formula  space group  case  theory  remark  E_vac − E_CBM [eV]
GeAs2  Pbam  sheet, 1 layer  HSEsol  -  3.79
copper pyrovanadate (010)  Fdd2, no. 43  5.1 Å thin film  DFT-r2SCAN  not the ground state  6.57
RbNa2AuO2 (010)  Pnnm, no. 58  10.1 Å thin film  r2SCAN+SOC  -  0.75
KTO (11-20)  R-3, no. 148  10.9 Å thin film  DFT-HSE06  -  1.41
In4AlP2Sb3  C2  (100) surface, 9.7 Å film  DFT-HSE06  -  3.17
tetragonal silver thiogallate (110)  -  4.0 Å thin film  DFT (LDA)  -  4.08
scandium niobate (110)  C2/m, no. 12  11.1 Å thin film  DFT-r2SCAN  -  3.38
Ag2SbS3 (100)  Imm2, no. 44  9.2 Å thin film  DFT-PBEsol  -  4.73
SnN2 (001)  Pa-3, no. 205  12.7 Å thin film  DFT-HSE06  -  3.27
RhSbO4 (100)  I41md, no. 109  9.8 Å thin film  HISS+SOC  doubtful  6.07
RbHS  R3m  (11-20) surface, 10.3 Å film  optB86b-vdW  -  2.04
Rb2CdF4 (001)  I4/mmm, no. 139  6.9 Å thin film  DFT-r2SCAN  -  1.20
hafnium monosulfide (110)  I41md, no. 109  13.1 Å thin film  DFT-r2SCAN  -  2.76
LaTl5S4  C2/m  (110) surface, 8.1 Å film  DFT-r2SCAN  -  3.42
OsTe2  Pnnm  (010) surface, 16.0 Å film  DFT-HSE06  -  4.73
yttrium(III) selenide (10-11)  R-3c, no. 167  5.9 Å thin film  MS0  -  3.49
ordered Ge0.5Si0.5O2 (001)  P-421m, no. 113  5.6 Å thin film  DFT (LDA)  -  5.36
Cu2MoSe4  I-42m, no. 121  ultrathin sheet, layer count 2  r2SCAN+rVV10  -  4.40
zinc diphosphide (100)  Pna21, no. 33  18.4 Å thin film  MS-PBEl  -  3.26
strontium tellurate (001)  C2/c, no. 15  6.2 Å thin film  N12  -  4.60
AgS2  Fmmm  sheet, 1 layer  DFT (LDA)  -  5.14
Hf2CN4 (10-11)  P-3m1, no. 164  14.2 Å thin film  rMS-RPBEl  -  2.61
Si3Ge2Sn  Cm  (010) surface, 4.0 Å film, hydrogen-capped  DFT-HSE06  -  2.73
Ca2RuH6 (111)  Fm-3m, no. 225  16.4 Å thin film  DFT (LDA)  -  1.95
BeZn3Se4  R3m  (11-20) surface, 5.8 Å film  DFT-HSE06  -  3.41
vacancy-ordered double perovskite potassium hexachlorotitanate (111)  Fm-3m, no. 225  5.6 Å thin film  DFT-HSE06  -  4.10
KCaBiI6 (11-20)  P312, no. 149  7.9 Å thin film  DFT-r2SCAN  -  4.08
MgHg2S3 (100)  Cmc21, no. 36  18.4 Å thin film  DFT-PBEsol  -  4.81
ordered K0.5Na0.5C (010)  Pnma, no. 62  5.4 Å thin film  r2SCAN+D3(BJ)-ATM  -  0.59
ordered Hg0.2Zn0.8Te (100)  I-4m2, no. 119  8.7 Å thin film  DFT-PBEsol  -  3.74
RbSb (001)  P212121, no. 19  6.4 Å thin film  TM  -  1.28
ordered Ga0.6Al0.4Sb (100)  C2, no. 5  19.4 Å thin film  rev-vdW-DF2  -  4.35